DFT results

The reaction N-H* + SiHCl3 → N-SiCl3* + H2 on amorphous Si3N4 with surface densities of 4.3 NH2 and 4.3 NH per nm² (supercell area 1.16 nm², p_gas = 10 Pa) was studied in transition-state theory on r²SCAN+rVV10 (remark: this method missed its lab check on sticking probabilities; includes a surface proton's move; its edge-sharing tetrahedra may be unusually reactive; one patch of a glass that a learned potential made; other bonds change too; the slab has a lower form; with estimated vibrations), where its base-10 logarithm of the per-site net rate in s⁻¹ at 150 °C, assuming no competing reactions equals -1.8, its base-10 logarithm of the per-site net rate in s⁻¹ at 250 °C, assuming no competing reactions equals -1.7, its base-10 logarithm of the per-site net rate in s⁻¹ at 350 °C, assuming no competing reactions equals -1.6 and its base-10 logarithm of the per-site net rate in s⁻¹ at 450 °C, assuming no competing reactions equals -1.5.
Within LAK on r²SCAN geometries, an O atom (bonded to 1 Ga and 2 Zn at 1.83 to 1.98 Å) in amorphous oxide with a metal composition of In:Ga:Zn = 1:1:4 (quenched structure 2, no defects) (remark: such values missed their lab check; a learned potential made the glass) is found to have a ¹⁷O quadrupole coupling constant (C_Q) of -2.56 MHz.